Computed values

According to HSE06 on r²SCAN geometries, a Ga atom (neighbours O at 1.81, 1.85, 1.85 and 1.86 Å; nearest metal Zn at 2.69 Å; 2.07 Å from the defect) at an O vacancy (charge +2; the missing O was bonded to 3 Ga and 1 Zn; nearest metals Ga at 2.1 Å, Zn at 2.3 Å, Ga at 2.4 Å, Ga at 2.4 Å and Ga at 3.1 Å) in a-InGaZnO<sub>4</sub> (low density, 5.53 g/cc) (remark: such values missed their lab check; a learned potential made the glass) has a quadrupole coupling C_Q of ⁷¹Ga of -10.1 MHz and a field-gradient asymmetry η of 0.67.
At the HSE06 on r²SCAN geometries level, a Ga atom (bonded to 5 O; to 4 O without the defect; 2.38 Å from the defect) at interstitial H (charge -1; as a hydroxyl; nearest metals Ga at 2.4 Å, In at 2.6 Å, In at 2.7 Å, In at 3.2 Å and In at 3.2 Å) in amorphous In-Ga-Zn oxide (In:Ga:Zn = 2:2:1) (remark: such values missed their lab check; a learned potential made the glass; metals trap two of the electrons, and in HSE06 such forms are almost never as stable as charge +1; includes a lasting rearrangement of the glass; the sign means little, as η is near 1) shows a quadrupole coupling C_Q of ⁷¹Ga of -11.8 MHz.
According to r²SCAN, a Ga atom (bonded to 4 O; 2.78 Å from the defect) at an O vacancy (charge 0; the missing O was bonded to 1 In and 1 Ga; nearest metals Ga at 1.6 Å, In at 1.7 Å, Ga at 2.8 Å, Zn at 3.0 Å and Ga at 3.7 Å) in amorphous In-Ga-Zn-O (In:Ga:Zn = 1:4:1) (remark: such values missed their lab check; a learned potential made the glass) has a quadrupole coupling C_Q of ⁷¹Ga of -15.3 MHz and a field-gradient asymmetry η of 0.82.
According to HSE06 on r²SCAN geometries, a Ga atom (bonded to 5 O; 3.97 Å from the defect) at an O vacancy holding one H (charge +1; as H on metal; the missing O was bonded to 1 In and 3 Zn; nearest metals Zn at 1.8 Å, In at 2.1 Å, Zn at 2.4 Å, Zn at 2.4 Å and In at 3.6 Å) in amorphous In-Ga-Zn oxide (In:Ga:Zn = 5:1:6) (remark: such values missed their lab check; a learned potential made the glass) has a quadrupole coupling C_Q of ⁷¹Ga of -24.2 MHz.
According to LAK on r²SCAN geometries, a Ga atom (bonded to 5 O; 3.46 Å from the defect) at an O vacancy holding one H (charge +1; as H on metal; the missing O was bonded to 1 In and 3 Ga; nearest metals Ga at 2.1 Å, Ga at 2.1 Å, In at 2.2 Å, Ga at 2.4 Å and Ga at 3.2 Å) in In-Ga-O in the amorphous phase (In:Ga at. ratio 1:2) (remark: such values missed their lab check; a learned potential made the glass) has a quadrupole coupling C_Q of ⁷¹Ga of -20.0 MHz.
At the r²SCAN level, a Ga atom (bonded to 5 O at 1.90 to 1.95 Å) in In-Ga-O in the amorphous phase (In:Ga at. ratio 1:5) (quenched structure 1, no defects) (remark: such values missed their lab check; a learned potential made the glass) shows a quadrupole coupling C_Q of ⁷¹Ga of 13.7 MHz and a field-gradient asymmetry η of 0.49.
According to r²SCAN, a Ga atom (bonded to 4 O at 1.79 to 1.93 Å) in amorphous In-Ga-Zn-O (In:Ga:Zn = 1:3:6) (quenched structure 2, no defects) (remark: such values missed their lab check; a learned potential made the glass; the sign means little, as η is near 1) has a quadrupole coupling C_Q of ⁷¹Ga of 25.6 MHz and a field-gradient asymmetry η of 0.93.
At the HSE06 on r²SCAN geometries level, a Ga atom (bonded to 4 O; 3.46 Å from the defect) at interstitial H (charge -1; as H on metal; nearest metals Zn at 1.8 Å, In at 1.9 Å, Zn at 2.8 Å, Ga at 3.0 Å and Zn at 3.2 Å) in amorphous In-Ga-Zn-O (In:Ga:Zn = 1:2:1) (remark: such values missed their lab check; a learned potential made the glass; usually not the lowest form at this charge; includes a lasting rearrangement of the glass; the sign means little, as η is near 1) shows a quadrupole coupling C_Q of ⁷¹Ga of 22.0 MHz.
At the HSE06 on r²SCAN geometries level, a Ga atom (bonded to 5 O at 1.85 to 2.02 Å) in glassy Ga<sub>2</sub>O<sub>3</sub> (quenched structure 1, no defects) (remark: such values missed their lab check; a learned potential made the glass) shows a quadrupole coupling C_Q of ⁷¹Ga of -25.2 MHz.
According to r²SCAN, a Ga atom (bonded to 4 O; 3.96 Å from the defect) at an O vacancy (charge 0; the missing O was bonded to 3 Ga; nearest metals Ga at 1.4 Å, Ga at 1.5 Å, Ga at 2.1 Å, Ga at 3.2 Å and Ga at 3.3 Å) in Ga-Zn-O in the amorphous phase (Ga:Zn at. ratio 5:1) (remark: such values missed their lab check; a learned potential made the glass) has a quadrupole coupling C_Q of ⁷¹Ga of -9.1 MHz and a field-gradient asymmetry η of 0.86.
At the LAK on r²SCAN geometries level, a Ga atom (bonded to 4 O; 3.38 Å from the defect) at interstitial H (charge +1; as a hydroxyl; nearest metals In at 2.7 Å, In at 2.7 Å, Ga at 2.8 Å, In at 2.8 Å and In at 2.9 Å) in In-Ga-O in the amorphous phase (In:Ga at. ratio 1:1) (remark: such values missed their lab check; a learned potential made the glass; includes a lasting rearrangement of the glass) shows a quadrupole coupling C_Q of ⁷¹Ga of 26.2 MHz.
At the HSE06 on r²SCAN geometries level, a Ga atom (bonded to 4 O; 3.06 Å from the defect) at an O vacancy holding one H (charge -1; as H on metal; the missing O was bonded to 1 In and 2 Zn; nearest metals Zn at 1.9 Å, Zn at 1.9 Å, In at 2.5 Å, Zn at 3.0 Å and Ga at 3.1 Å) in amorphous In-Ga-Zn oxide (In:Ga:Zn = 1:1:4) (remark: such values missed their lab check; a learned potential made the glass; metals trap two of the electrons, and in HSE06 such forms are almost never as stable as charge +1; includes a lasting rearrangement of the glass) shows a quadrupole coupling C_Q of ⁷¹Ga of 22.7 MHz.